First-principles data

MACE-MPA-0 (machine-learned potential) run on Pt₂Ti₃Si₃ (Cmcm, No. 63), Nb-for-Ti substitution (NbTi) (15-fold site), on 1 of 18 sublattice sites finished: ΔE_sub = 0.49 eV
vdW-DF3-opt2 run on Mn₁₂Ti (C2/m, No. 12), neutral Mn monovacancy (VMn) (12-fold site), 26-atom simulation cell finished: density of states within about 0.4 eV of the Fermi energy = 1.320 states/eV per atom
vdW-DF3-opt2 run on BaMg2 (P63/mmc) finished: density of states within about 0.4 eV of the Fermi energy = 0.856 states/eV per atom
PBEsol run on PtCa₂Ge₂ (C2/m, No. 12), Sn-for-Ge substitution (SnGe) (4-fold site), on 1 of 12 sublattice sites finished: density of states within about 0.4 eV of the Fermi energy = 0.429 states/eV per atom
PBEsol run on ScTi2Sb (Cmcm), (010) surface, 9.8 Å film finished: density of states within about 0.2 eV of the Fermi energy = 1.513 states/eV per atom
r2SCAN run on BaInAuGe2 (I4mm), Ga substituting for Ge, 1 in 10 finished: density of states within about 0.4 eV of the Fermi energy = 0.359 states/eV per atom
r2SCAN run on Pd₃Te₄ (I4₁/amd, No. 141), Pt-for-Pd substitution (PtPd) (4-fold site), on 1 of 12 sublattice sites finished: a = 7.946 Å, lattice parameter c = 11.26 Å, mean dopant–neighbour distance over the 4 closest atoms = 2.599 Å, ΔV/V (per-atom volumes) = -0.102 %
rVV10 run on HfSnS4 (C2/c), sheet, 2 layers finished: cleaving energy = 0.37 J/m2
PBEsol run on Pd₅Rh (Cmmm, No. 65), (010) slab, film thickness 5.8 Å finished: surface energy per unit area = 1.89 J/m2
LDA run on Al₄Ni₅Zr (P4/mmm, No. 123), (110) slab, film thickness 6.1 Å finished: density of states within about 0.2 eV of the Fermi energy = 0.625 states/eV per atom
r2SCAN run on Ti5O2, (001) film, about 8 Å thick, with V for the outermost Ti finished: density of states within about 0.2 eV of the Fermi energy = 0.817 states/eV per atom
r2SCAN run on kesterite-type SnZnCu₂S₄, Cr-for-Zn substitution (CrZn), on 1 of 4 sublattice sites finished: a = 5.415 Å, lattice parameter c = 10.86 Å, mean dopant–neighbour distance over the 4 closest atoms = 2.377 Å, ΔV/V (per-atom volumes) = 0.394 %
r2SCAN run on RbBaRhF6 (F-43m), Cs substituting for Rb, 1 in 4 finished: calculated largest spacing between adjacent energy levels near the Fermi level = 2.764 eV, calculated E_gap (HOMO-LUMO) = 2.764 eV
PBEsol run on PdFe₂Nb (P4/mmm, No. 123), neutral Nb on the Pd site (NbPd), 32-atom host supercell, chemical potentials taken from the elemental phases finished: formation energy = 1.52 eV
PBEsol run on AuBaGe₂ (Cmcm, No. 63), (001) slab, film thickness 8.9 Å finished: vacuum work function = 3.53 eV
PBEsol run on Co₅Si₃ (P6₃/mcm, No. 193) finished: density of states within about 0.4 eV of the Fermi energy = 0.970 states/eV per atom, spin polarisation near the Fermi level = -42.89 %, highest spin magnetic moment among all atomic sites = 0.753 μB
HLE17 run on CdNaRbO₂, film, in (001) orientation,, roughly 7 angstroms thick, using the ordered phase's crystallographic axes, outermost rubidium atoms replaced by potassium finished: calculated electronic band gap = 2.20 eV
r2SCAN run on Pd₃La₂MgAs₄ (P-4m2, No. 115), Li-for-Mg substitution (LiMg), on 1 of 4 sublattice sites finished: ΔE_sub = -0.36 eV
PBEsol+D3(BJ) run on Hg₃MgTe₄ (R3m, No. 160), (11-20) slab, film thickness 4.6 Å finished: conduction band minimum below the vacuum level = 3.30 eV
PBEsol run on HfS₃ (P2₁/m, No. 11), Au-for-S substitution (AuS) (site 1 of 3), on 1 of 24 sublattice sites finished: calculated E_gap (HOMO-LUMO) = 0.000 eV
SOGGA11 run on Sn₃HfS₅Se₃ (Pm, No. 6), neutral S monovacancy (VS) (site 2 of 5), 36-atom host supercell, chemical potentials taken from the elemental phases (remark: doubtful: it includes the strain energy of another functional's geometry) finished: formation energy = 2.26 eV
PBEsol run on gamma-FeLiO₂, (001) slab, film thickness 4.1 Å finished: net magnetization = 1.04 μB/atom
PBEsol run on CoNi2Sn4 (R-3m), Fe substituting for Ni, 1 in 8 (remark: doubtful) finished: net μ_spin per cell = 1.629 μB
TM run on Y4N3 (I4/mmm) finished: calculated electronic band gap = 0.00 eV